First-principles data

compound	case	functional	remark	¹⁷O QCC (C_Q) [MHz]
glassy InGaZnO₄	O atom (bonded to 2 In and 2 Zn; 3.18 Å from the defect) at an O vacancy (charge +2; the missing O was bonded to 1 Ga and 3 Zn; nearest metals Zn at 2.1 Å, Zn at 2.1 Å, Ga at 2.1 Å, Zn at 2.3 Å and Ga at 3.1 Å)	HSE06 on r2SCAN geometries	such values missed their lab check; a learned potential made the glass	-1.15